Calculated properties

formula, space group, system, theory, remark, quadrupole coupling constant eQV_zz/h for titanium-47 [MHz]
anatase TiO2, I41/amd, "Cu on Ti's site, charge -2, spin 1/2, about C2v symmetry, nucleus: Ti with 6 O at 1.83 to 2.02 Å, 2.99 Å from the atom with the most spin, mean of 4 alike", PBEsol on HSE06 geometries, not checked against measurements, -13.5